PBEsol predicts that SrLaNaSSe2 (Cmcm, orthorhombic) has a theoretical energy gap of 1.63 eV.
DSH predicts that triclinic Pb$_{3}$PO$_{4}$F$_{3}$ (No. 1) has a theoretical energy gap of 6.71 eV.